Task: estimate the r2SCAN meta-GGA result for CaLaC (No. 160) (spin-orbit: if heavy).
Answer: resistivity at 300 K of a square wire 8 nm wide in r2SCAN, with any correction for spin-orbit coupling 34.9 μΩ cm

Task: estimate the r2SCAN meta-GGA result for LaMn2Ni3 (P6/mmm).
Answer: bulk modulus 109 GPa